We ran PET-MAD-S 1.6 (machine-learned potential) on In$_4$Se$_5$S [Pm, no. 6] and found that its G$_H$ is 12.65 GPa, its E$_{Hill}$ is 33.40 GPa, its Poisson's ratio ν$_H$ in the Hill approximation is 0.320, its polycrystalline longitudinal sound velocity is 2.959 km/s, its transverse elastic wave velocity in the polycrystal is 1.524 km/s and its θ$_D$ from the mean sound velocity is 169.3 K.

When Ra3CaO4 [Cmmm] is calculated with r2SCAN+D4 (remark: doubtful), the hole conductivity effective mass (directional harmonic mean) is 0.970 m_0.